Calculated properties

r2SCAN predicts that vacancy-mediated migration of lithium in Ru2Al3 (space group I4/mmm) (on Al's site, paired with a vacancy of Al) has a net atomic charge of Li from Bader analysis, lowest-energy state of 0.84 e, a m_Li, lowest-energy state of 0 μ_B, a defect relaxation volume in the ground state of -7.2 Å3, a shortest Li-Ru distance in the lowest-energy state of 2.57 angstrom and a shortest Li-Al distance in the lowest-energy state of 2.61 angstrom.
PBEsol at r²SCAN's lattice predicts that a defect pair of a nitrogen interstitial and substitutional sulfur on the nitrogen site in AlN (charge 0, Cs symmetry) has a defect bond length d_S-N from a single-k-point calculation in the 72-site supercell of 1.695 angstrom.
collision-limit rate theory on ωB97M-V//ωB97X-D3(BJ) gives the exchange reaction Hf(CH3)3I(g) + Al(CH3)3(g) → Hf(CH3)4(g) + Al(CH3)2I(g) (remark: not checked against measurements; no saddle was found, and the real rate may be far lower) a log10 k∞ at 100 °C (upper limit, k∞ in cm³ molecule⁻¹ s⁻¹) of -14.9, a log10 k∞ at 200 °C (upper limit, k∞ in cm³ molecule⁻¹ s⁻¹) of -13.6, a log10 k∞ at 300 °C (upper limit, k∞ in cm³ molecule⁻¹ s⁻¹) of -12.8 and a log10 k∞ at 400 °C (upper limit, k∞ in cm³ molecule⁻¹ s⁻¹) of -12.2.
DD-r²SCAN predicts that a defect pair of substitutional calcium on the hafnium site and substitutional carbon on the oxygen site in monoclinic HfO2 (in its lowest form at each charge) (remark: the supercell may bias an open shell's anisotropy; not checked against measurements) has a linear strain dependence of the formation energy under in-plane biaxial tension on (001), defect charge -1, Fermi level pinned at the valence band edge of -304 meV/% and a formation energy change per unit tensile strain under [100] uniaxial stress, q = -1, EF at the valence band maximum of -164 meV/%.
r²SCAN+rVV10 gives a single Ru adatom on Cu(111) with Ti in a quarter of its top layer (remark: the added element's arrangement is assumed) a ΔEex (exchange with a surface atom) of -0.653 eV.
LAK on r²SCAN geometries gives a hydroxyl's H at interstitial H (charge -1; with two electrons trapped on metals) in amorphous In-Ga oxide (In:Ga = 3:1) (remark: such values missed their lab check, which had only other elements; a learned potential made the glass; most sites may ionize in a larger cell; some sites aren't minima in HSE06; some sites include a lasting rearrangement of the glass; most sites are probably less stable than at charge +1) an average of abs(C_Q) for hydrogen-2 over the 9 sites where the O it is bound to is bonded to 3 In of 0.198 MHz and a site-averaged ²H NMR quadrupolar coupling magnitude C_Q (4 sites whose oxygen is bonded to 1 indium and 1 gallium neighbours) of 0.209 MHz.
HISS predicts that Zn-on-Si substitutional defect near the amorphous SiO2/amorphous InGaZnO4 heterointerface (2.1 Å into the amorphous SiO2 from interface 2, at a site bonded to 4 O) (remark: one site in one model; one charge is only metastable; includes a wider rearrangement of the stack; involves a charge at which the stack's own anions bond to each other; not converged with the cell's size; the same calculation in HSE06 missed its lab check) has an E(+1/0) − EV, with EV of amorphous InGaZnO4 of -0.48 eV.
LAK on r²SCAN geometries gives an In atom (bonded to 6 O; 2.68 Å from the defect) at an O vacancy holding two H (charge +2; as one H on metal and a hydroxyl; the missing O was bonded to 4 In; nearest metals In at 2.1 Å, In at 2.5 Å, In at 2.6 Å, In at 3.1 Å and In at 3.7 Å) in a-In–Ga–Zn–O with cation ratio In:Ga:Zn = 3:1:1 (remark: such values missed their lab check, which had only other elements; a learned potential made the glass) an indium-115 quadrupolar coupling C_Q of 167 MHz.
r2SCAN predicts that an O atom (bonded to 4 Zn; 3.76 Å from the defect) at an O vacancy (charge +2; the missing O was bonded to 4 Zn; nearest metals Zn at 2.1 Å, Zn at 2.4 Å, Zn at 2.5 Å, Zn at 3.1 Å and Zn at 3.2 Å) in a-InZnO (In:Zn = 1:5) (remark: not checked against measurements; a learned potential made the glass; includes a lasting rearrangement of the glass; without the cell's charged background, about 0.2 eV higher per unit of positive charge; with the core hole its sign may differ) has an initial-state contribution to the O 1s binding energy shift from the average over O atoms in the defect-free film of 0.11 eV and an initial-state O 1s core-level binding energy shift relative to the same atom in the defect-free structure of 0.02 eV.
binary-encounter-Bethe (BEB) theory on G0W0 levels//ωB97X-D3(BJ) gives gaseous SrI (name: strontium monoiodide) (remark: not checked against measurements) a total electron impact ionisation cross-section at 50 eV of 12.0 Å², a total electron impact ionisation cross-section at 70 eV of 11.0 Å², a total electron impact ionisation cross-section at 100 eV of 9.54 Å², a total electron impact ionisation cross-section at 200 eV of 6.46 Å², a total electron impact ionisation cross-section at 500 eV of 3.37 Å² and a total electron impact ionisation cross-section at 1000 eV of 1.95 Å².
HSE06 predicts that interstitial hydrogen near the interface between amorphous Al2O3 and the underlying amorphous Si3N4 (2.4 Å into the amorphous Si3N4 from interface 2, bonded to 1 N at charge +1, bonded to 1 Si at charge -1) (remark: one site in one model; not converged with the cell's size; its depth differs with its charge; this method missed its lab check; includes rebonding) has a 1D configuration coordinate offset ΔQ, charge states +1/-1 of 9.4 amu^½ Å.
r²SCAN + harmonic transition-state theory gives a Ge dangling bond (backed by two Ge and one Si) near the interface of SiO2 on relaxed Si0.25Ge0.75(001) (0.5 Å into the Si0.25Ge0.75 from interface 2, total charge 0, reaction: Ge• + HCl → Ge-Cl + H) (remark: one path at one site in one model; a route with other bond changes is lower; only H's modes are counted; no tunnelling; not checked against measurements) a ratio of forward rate constants for H and D, kf(H)/kf(D), at 125 °C of 4.5, a ratio of forward rate constants for H and D, kf(H)/kf(D), at 400 °C of 2.5, a reverse H/D kinetic isotope effect at 125 °C of 1.5 and a reverse H/D kinetic isotope effect at 400 °C of 1.4.